First-principles data

Compound & System & Functional & Remark & Harmonic normal-mode frequency [cm⁻¹] \\
\hline
alpha-cristobalite SiO$_{2}$ (101) surface carrying 4.9 × 10¹⁴ single silanols/cm² & band of the Si-O stretch of OH bonded to Si (mixed with the motion of the slab's own bonds; the lower in wavenumber of 2 such; one mode per cell) at the reacting site before the step Al-O-H* + Hf(NMe2)4 → Al-O-Hf(NMe2)3* + HNMe2 (earlier: AlMe3 monomer binds at O-H and loses Me as CH4, then H2O replaces the grafted group's Me with OH, releasing CH4 (twice)), supercell cross-section 1.6 nm² & rev-vdW-DF2 & such values missed their lab check in r2SCAN+rVV10 & 895 \\